Task: estimate the hybrid DFT (HSE06) result for interstitial O near the interface of SiO2 on the polar faces of 4H-SiC (3.1 Å into the amorphous SiO2 from interface 1, the Si face, (0001), of 4H-SiC against SiO2, bonded to 1 O + 1 Si at charge 0, bonded to 2 Si at charge -2) (remark: one site in one model; a metastable level; this method missed its lab check).
Answer: thermodynamic charge-state transition energy (0/-1) measured from the valence band top of 4H-SiC 1.64 eV, EC − ε(0/-1) of 4H-SiC 1.49 eV, trap energy ET − EV for the 0/-1 transition, with respect to the a-SiO2 valence band 3.94 eV, (0/-1) charge transition level below the CBM of amorphous SiO2 3.53 eV, thermodynamic charge-state transition energy (-1/-2) measured from the valence band top of 4H-SiC 1.16 eV and EC − ε(-1/-2) of 4H-SiC 1.98 eV